Calculated properties

* Sb2AsS2 [C2/m], +3% biaxial strain in the (100) plane: LDA strain-induced change in total energy 10.71 meV per atom, average in-plane stress (σ_xx + σ_yy)/2 (tensile > 0) 2.483 GPa
* Sn4SO7 [R3, #146]: revTPSS median of the energy distribution of optical transitions 5.679 eV